Simulation summary

We ran LDA on a neutral sulfur vacancy defect (next to 3 Ti) in hexagonal MoTiS4 (P-6m2, no. 187) (supercell size: 24 atoms, reference: pure elements) (remark: doubtful: it includes the strain energy of another functional's geometry) and found that its formation energy is 2.12 eV.
When rhombohedral SnSi7GeC7 (R3m, no. 160) is calculated with MACE-MPA-0 (machine-learned potential), the shear modulus (Hill average) is 82.56 GPa, the Young's modulus (Hill average) is 210.6 GPa, the highest zone-centre vibration of the computed cell is 699.6 cm⁻¹, the energy of mixing from SnSi7Ge8 and SnSi7C8 in the I-4m2 structure is 250.4 meV/atom, the Poisson's ratio (Hill average) is 0.275 and the Vickers hardness (empirical estimate) is 12.47 GPa.
We ran PET-OMat-S+D3(BJ) (machine-learned potential) on monoclinic ordered Bi2S0.5Se2.5 (C2/m, no. 12) and found that its volume is 27.8 Å³ per atom.
We ran revPBE on the (11-20) surface of NbAlMo (P3m1) (11.3 Å film) and found that its density of states within about 0.2 eV of the Fermi level is 0.735 states/eV per atom.
We ran PBEsol on the neutral lithium interstitial in monoclinic ordered Cs0.5K0.5Ag2Cl2I0.5Br0.5 (Pm, no. 6) (periodic cell with 24 atoms) and found that its largest shift of a host atom is 1.434 Å.
We ran PET-OMat-S (machine-learned potential) on ThCr2Si2-type Fe2BaAs2(101) (film thickness 11.4 Å) and found that its surface energy is 0.82 J/m².
When γ-SiGe2N4 is calculated with mBJ, the computed band gap is 3.11 eV.
When an ultrathin sheet of trigonal PtSeTe (P3m1, no. 156) (N = 2 layers) is calculated with PBE+D3(BJ), the cleavage energy is 0.89 J/m².
We ran WC on a substitutional platinum impurity at the silver site in tetragonal Ag2O (P42/nnm, no. 134) (-0.8% (001) epitaxial strain, dopant fraction 1/16) (remark: doubtful: the moment doesn't fit the electron count, so bands are partly filled on this k-mesh) and found that its net spin moment of the cell is 0.575 μB and its largest spin moment on one atom is 0.194 μB.
We ran PET-OMat-S+D3(BJ) (machine-learned potential) on a neutral In vacancy (site 1 of 2) in In2GaP3 (P3m1) (24-atom cell, from the pure elements) and found that its formation energy is 4.04 eV.
When hexagonal MoP(11-20) (P-6m2, no. 187) (film thickness 4.8 Å) is calculated with PBEsol, the work function is 4.76 eV.
When trigonal ordered InTe0.25Se0.5S0.25 (P3m1, no. 156) is calculated with PBE+D3(BJ), the lattice constant a is 4.071 Å and the lattice constant c is 33.55 Å.
We ran PW91 on trigonal SnLi2N2(10-11) (P-3m1, no. 164) (film thickness 10.1 Å) and found that its electron affinity is 2.66 eV.
We ran PET-OMAD-S (machine-learned potential) on orthorhombic PdNbSi(001) (Pnma, no. 62) (film thickness 7.4 Å) and found that its surface energy is 2.35 J/m².
We ran PBE+rVV10L on zinc-blende Si0.5Ge0.5(110) (F-43m, no. 216) (H-terminated 15.8 Å slab) and found that its electron affinity is 3.61 eV.
We ran r2SCAN on a neutral carbon vacancy defect (site 2 of 2) in rhombohedral Hf5C3N2 (R-3m, no. 166) (periodic cell with 30 atoms) and found that its mean outward shift of the defect site's first shell of neighbours is 0.102 Å and its largest shift of a host atom is 0.102 Å.
We ran PBEsol on a neutral W-on-Ti antisite (site 1 of 2) in Ti2TaWN2 (P4mm) (24-atom cell, from the pure elements) and found that its formation energy is 0.01 eV.
When rock-salt TiN (Fm-3m) is calculated with TPSS, the density of states within about 0.4 eV of the Fermi level is 0.410 states/eV per atom.
When a substitutional nitrogen impurity at the sulfur site (site 1 of 3) in trigonal ordered MoS0.75Se1.25 (P3m1, no. 156) (on 1 of 9 sublattice sites) is calculated with MACE-MPA-0+D3(BJ) (machine-learned potential), the substitution energy is 2.20 eV.
When the (110) surface of ZrNF (F-43m) (9.1 Å film) is calculated with PBEsol, the ionization energy is 4.91 eV.
When InAl2N3 (Cm) is calculated with PBEsol+D3(BJ), the formation energy is -1.15 eV per atom.
We ran LAK on barite-type BaSeO4(100) (film thickness 13.7 Å) and found that its electron affinity is 1.88 eV.
We ran r2SCAN on hexagonal WN2(11-20) (P-6m2, no. 187) (film thickness 4.3 Å) and found that its mean distance to the nearest neighbour is 1.552 Å, its distance between the film's outermost nuclei is 2.820 Å and its shortest distance between two atoms is 1.327 Å.
We ran PBEsol on rhombohedral Zn4MgCdO6 (R3, no. 146) and found that its density is 5.471 g/cm³, its mean distance to the nearest neighbour is 1.986 Å, its lattice constant a is 5.725 Å, its lattice constant c is 15.86 Å, its mean distance from Zn to its 4 nearest neighbours is 1.987 Å and its mean distance from Mg to its 4 nearest neighbours is 1.962 Å.